crystal, space group, system, method, work function [eV]
PdAl, P213, "(110) surface, 10.3 Å film", DFT-r2SCAN, 4.64